Computed values

We ran DFT-r2SCAN on CuInMo2O8 [C2/c] (at 300 K) and found that its median speed (heat carriers along the worst direction) is 1.9 km/s and its median lifetime (heat carriers along the worst direction) is 7.6 ps.
We ran DFT-r2SCAN on thortveitite-type dicalcium diarsenate and found that its percent change of axes for 1 percent of volume (a) is 0.26, its percent change of axes for 1 percent of volume (b) is 0.46 and its percent change of axes for 1 percent of volume (c) is 0.32.
When electrons in Cu2MgSnSe4 [P-42m] is calculated with HSE06 with spin–orbit coupling, the Seebeck coefficient at 600 K (doping 1e+18 per cm³) is -317 μV/K, the Seebeck coefficient at 600 K (doping 1e+19 per cm³) is -204 μV/K and the Seebeck coefficient at 600 K (doping 1e+20 per cm³) is -80 μV/K.
When anti-bixbyite trimagnesium dinitride is calculated with DFT-r2SCAN, the highest polar longitudinal frequency is 677 cm-1.
We ran r2SCAN+rVV10 on Ba2CaGa2P4 [C2/m] and found that its rms displacement along one axis at 298 K (Ba) is 0.104 Å, its rms displacement along one axis at 298 K (Ca) is 0.097 Å, its rms displacement along one axis at 298 K (Ga) is 0.094 Å and its rms displacement along one axis at 298 K (P) is 0.092 Å.
When SrLaVO4 [I4mm] is calculated with r2SCAN+U and HSE06, the static dielectric constant is 25.2.
We ran DFT-r2SCAN on T-lanthanum copper oxide [I4/mmm] and found that its percent change of axes for 1 percent of volume (a) is 0.35 and its percent change of axes for 1 percent of volume (c) is 0.31.
When Zr2RuPdSb2 [I-42d] (at 300 K) is calculated with DFT-r2SCAN, the frequency below which heat is carried in 100 nm grains (50%) is 88 cm-1 and the frequency below which heat is carried in 100 nm grains (90%) is 155 cm-1.